DFT results

Ca3GaO (space group Pm-3m, cubic), (001) plane strained biaxially by -0.8% / HSEsol (remark: without LO-TO splitting) / top optical phonon 321 cm-1
CoNiB2 (space group Amm2, orthorhombic), at 12 gigapascals / DFT (PBEsol) / volume 7 Å³/atom
V2SiSb3 (space group P-4m2, tetragonal), at the lattice parameters of Ti2SiSb3 / r2SCAN meta-GGA / resistivity times mean free path, ρλ (along c) 45.95 10⁻¹⁶ Ω m²
NiCo2SiGe (space group P-6m2, hexagonal), at 3 gigapascals / r2SCAN meta-GGA / density of states within about 0.2 eV of the Fermi level 0.848 states/eV per atom / Drude plasma energy (mean over directions) 4.184 eV / Drude plasma energy (in the basal plane) 4.561 eV / Drude plasma energy (along c) 3.302 eV / resistivity times mean free path, ρλ (mean over directions) 10.85 10⁻¹⁶ Ω m² / resistivity times mean free path, ρλ (in the basal plane) 9.534 10⁻¹⁶ Ω m²